First-principles data

At the rev-vdW-DF2 level, subsurface interstitial N under the Si-terminated hexagonal MoSi2(10-11) surface (N adlayer at 5.6 at./nm² (4 at./cell), most weakly held atom buried at its energetically preferred site 2.15–4.3 Å down, rest of the layer still on the surface) (remark: the layer reconstructs the surface, and other reconstructions may be lower) shows a maximum displacement of a substrate atom due to all N atoms in the supercell of 1.17 angstrom and a lattice distortion energy of the host per cell, induced by all N atoms together of 4.16 eV.